First-principles data

We ran LDA on HfNbC2 [P4/mmm] and found that its N(E) within ~0.2 eV of E_F is 0.304 states/eV per atom and its Fermi-surface average of v_F is 6.904 10⁵ m/s.
We ran PBE on Sn substituting for Sb in a sheet of MnBiSbTe4 (1 in 4) (remark: doubtful) and found that its WF is 4.46 eV.